Simulation summary

formula; symmetry; case; method; remark; result
TlFeSe2; C2/m; uniaxially strained by -3% along [010], zero transverse strain; GGA-PBEsol; "not the ground state; doubtful"; "density of states within about 0.2 eV of the Fermi level 0.631 states/eV per atom; energy relative to the unstrained cell 8.010 meV/atom; uniaxial stress, positive in tension -3.811 GPa"
SnZn2SeS2; C2/m; -; r2SCAN meta-GGA; -; hole mass (harmonic mean over directions) 0.620 m_e